Within r2SCAN with HSE06 band edges, C on O's site in Li2Mg2P3O9N (space group P213) (site 12b at -0.01 0.63 0.1) is found to have an E(+1/+2) - E_VBM of 2.24 eV, an E_CBM - E(+1/+2) of 5.22 eV, an E(0/+1) - E_VBM of 2.98 eV, an E_CBM - E(0/+1) of 4.47 eV, an E(−1/0) - E_VBM of 4.35 eV and an E_CBM - E(−1/0) of 3.10 eV. An arsenic vacancy in Sr3AlAs3 (space group Cmce, No. 64) (Wyckoff position 16g (0.16, 0.2, 0.62)) was studied in DD-RSH-CAM (remark: further charges may be stable), where its E(+2/+3) - E_VBM equals 0.24 eV, its E_CBM - E(+2/+3) equals 1.50 eV, its E(+1/+2) - E_VBM equals 0.65 eV and its E_CBM - E(+1/+2) equals 1.09 eV. F on O's site in TiAs2O7 (space group C2/c) (site 8f at 0.11 0.18 0.13) was studied in r2SCAN with HSE06 band edges, where its E(−1/+1) - E_VBM equals 3.31 eV and its E_CBM - E(−1/+1) equals 1.27 eV. A native selenium interstitial in CuInZrSe3 (space group Cmcm, No. 63) was studied in r2SCAN with HSE06 band edges (remark: further charges may be stable), where its E(−2/0) - E_VBM equals 0.77 eV and its E_CBM - E(−2/0) equals 0.02 eV.